Calculated properties

HSE06 predicts that MgBe₂BP₂O₈(PO₄) [No. 82] has a net magnetization of 0.00 Bohr magnetons per atom.

r2SCAN predicts that spinel Ni₃O₄ has a net magnetization of 0.00 Bohr magnetons per atom.

PBE gives RhAl₅ [No. 140] a net magnetization of 0.00 Bohr magnetons per atom.

r2SCAN gives NiSnAs [Pmn21] a net magnetization of 0.00 Bohr magnetons per atom.

r2SCAN gives KWSbO₆ [No. 129] a net magnetization of 0.00 Bohr magnetons per atom.

r²SCAN+U predicts that Ca₂Co₃O₈ [No. 2] (remark: the magnetic order is undecided) has a net magnetization of 0.08 Bohr magnetons per atom.

r2SCAN predicts that UTa4C2N3 [P63mc] has a net magnetization of 0.00 Bohr magnetons per atom.

PBE predicts that CsCaYCl₆ [No. 163] has a net magnetization of 0.00 Bohr magnetons per atom.

HSE06+D3 predicts that PtSBr [C2/m] has a net magnetization of 0.00 Bohr magnetons per atom.

r2SCAN predicts that PbSnS₃ [No. 64] has a net magnetization of 0.00 Bohr magnetons per atom.

r²SCAN+U gives Y₃UO₆ [No. 148] (remark: the magnetic order is undecided) a net magnetization of 0.30 Bohr magnetons per atom.

r²SCAN+rVV10 gives NaCuSnTe₂ [No. 129] a net magnetization of 0.00 Bohr magnetons per atom.